DFT-r2SCAN predicts that an O atom (bonded to 1 Ga and 2 Zn; to 1 Ga and 3 Zn without the defect; 2.64 Å from the defect) at an O vacancy holding one H (charge +1; as H on metal; the missing O was bonded to 1 In, 1 Ga and 1 Zn; nearest metals Ga at 1.8 Å, Zn at 2.1 Å, In at 2.4 Å, Zn at 3.0 Å and Ga at 3.5 Å) in InGaZnO4 with an amorphous structure (remark: not checked against measurements; a learned potential made the glass; includes a lasting rearrangement of the glass; without the cell's charged background, about 0.2 eV higher per unit of positive charge; with the core hole its sign may differ) has an initial-state ΔBE(O 1s) vs. the O mean in the defect-free film of 0.15 eV and an initial-state contribution to the O 1s binding energy shift, referenced to the same atom with no defect present of -0.12 eV. r2SCAN with spin–orbit coupling + Boltzmann transport gives B19 WIr [Pmma] (remark: the same calculation in r2SCAN missed its lab check) a phonon-limited electron mean free path at 295 K along the a axis, calculated as ρλ divided by the phonon-limited resistivity of 5.61 nm, an EMFP at 295 K, ∥ b (ρλ product / phonon-limited resistivity) of 5.60 nm, a phonon-limited electron mean free path at 295 K along the c axis, calculated as ρλ divided by the phonon-limited resistivity of 7.16 nm, a current-weighted average electronic mean free path in the a direction at 295 K of 6.82 nm, a λ_e along b (current-weighted, T = 295 K) of 6.52 nm and a current-weighted average electronic mean free path in the c direction at 295 K of 7.98 nm. r2SCAN-D4//ωB97X-D3(BJ) predicts that the dipolar dissociation (DD) channel e⁻ + AsBr2 → Br⁻ + [AsBr]⁺ + e⁻ (gas phase) (remark: not checked against measurements) has a thermochemical threshold E_th(0 K) of 8.21 eV. ωB97M-V//ωB97X-D3(BJ) gives gaseous RhCp(OH2) (name: aqua(cyclopentadienyl)rhodium) a spin multiplicity of the ground state of 3. LAK on r2SCAN geometries gives an O atom (bonded to 2 Ga and 2 Zn; 3.33 Å from the defect) at an O vacancy (charge 0; the missing O was bonded to 1 Ga and 2 Zn; nearest metals Zn at 1.4 Å, Ga at 1.5 Å, Zn at 2.2 Å, Ga at 3.2 Å and Ga at 3.5 Å) in amorphous Ga-Zn-O with Ga:Zn = 1:2 (remark: such values missed their lab check; a learned potential made the glass) an oxygen-17 quadrupolar coupling C_Q of 3.52 MHz. scalar-relativistic r2SCAN gives an isolated pair of neutral Ni and Re atoms (lowest electronic state found, the interaction energy over the bare nuclei's repulsion) (remark: not checked against measurements; lacks spin-orbit coupling, which matters here) a screening function at r = 1 Å of 0.00458, a screening function at r = 1.1 Å of 0.00300, a screening function at r = 1.2 Å of 0.00194, a screening function at r = 1.3 Å of 0.00124, a screening function at r = 1.4 Å of 0.000771 and a screening function at r = 1.5 Å of 0.000442. HISS predicts that O vacancy with added Cl near the amorphous Al2O3/amorphous InGaZnO4 interface (0.4 Å into the amorphous Al2O3 from interface 2) (remark: one site in one model; shallow levels aren't counted) has a stable charge state q for any E_F in the a-InGaZnO4 gap of 1 e. RPBE gives nickel monosilicide [Pnma] (MnP-type structure, axes b < a < c, in compression along [100], other stresses relaxed) (remark: not well converged with the k-mesh, so an early peak may not be real) a σ_true (compression positive) at compressive strain ε = 17% of 35.9 GPa. HSE06 ΔSCF predicts that a Si atom (bonded to 1 O at 1.65 Å and 3 Si at 2.32 to 2.36 Å; 3.7 Å from the defect's centre; 2.5 Å into the Si from the interface) at an N vacancy (charge 0; spin moment 1 μB; 1.0 Å into the amorphous Si4O5N2 from the interface) in a stack of Si(001)–Si4O5N2 interface (remark: atoms' shifts narrowly missed their lab check; one small model of the interface; the mean of any spin-split line; atoms move off their sites; the frozen core made Si's shifts 12% too large in test molecules) has a Si 2p core-level shift (CLS) referenced to the same atom in the defect-free cell of -0.10 eV. a collision-limit estimate on ωB97M-V//PBE0-D3(BJ) predicts that the gas-phase reaction MgCl(SMe) → MgCl + SMe (remark: not checked against measurements) has a log10 of an upper bound on the high-pressure rate constant in s⁻¹ at 200 °C of -17.3, a log10 of an upper bound on the high-pressure rate constant in s⁻¹ at 300 °C of -11.3 and a log10 of an upper bound on the high-pressure rate constant in s⁻¹ at 400 °C of -7.0. DFT-HSE06 gives La on Ti's site in anatase TiO2 [I41/amd] (remark: less sure for a partly filled d or f shell; the host's gap is unsure; not checked against measurements) a charge-state transition level (3+/−) referenced to the VBM of 1.21 eV and a charge-state transition level (3+/−) under the CBM of 2.47 eV. r2SCAN+rVV10 gives the reaction O-[C8H11O2Si]* + Hf(NMe2)4 → O-Hf(NMe2)3* + [C8H11O2Si]NMe2 (Hf(NMe2)4 = tetrakis(dimethylamido)hafnium) at a full inhibitor layer of trimethoxy(phenyl)silane (bound by SiPh(OMe)3 + H* → SiC8H11O2* + CH4O; 2.1 per nm²), less one molecule per cell, on amorphous SiO2 with 4.1 OH per nm² (1.45 nm² cell) (remark: not checked against measurements; one patch of a glass that a learned potential made; the reference layer relaxed to a lower form; the slab has a lower form) a reaction energy with the products still adsorbed, referenced to the separated reactants of -0.42 eV and a reaction energy to the fully separated products, referenced to the separated reactants of -0.13 eV.